Calculated properties

molybdenum vacancy close to the a-HfO₂/ML-MoS₂ interface, 3.1 Å inside the 1L-MoS₂ from interface 2, site with 6 bonds to S; HSE06+D3(BJ) (remark: one site in one model; a metastable level; the carrier is trapped on other atoms nearby; not converged with the cell's size; this method missed its lab check; includes rebonding); optical (+1 → 0) transition level above the monolayer MoS₂ VBM 1.65 eV; ionic relaxation energy in charge state 0 after a vertical transition from charge state +1 0.39 eV; optical (0 → +1) transition level above the monolayer MoS₂ VBM 0.11 eV; ionic relaxation energy in charge state +1 after a vertical transition from charge state 0 1.16 eV; mass-weighted structural difference between the equilibrium geometries in charge states +1 and 0 13.6 amu^½ Å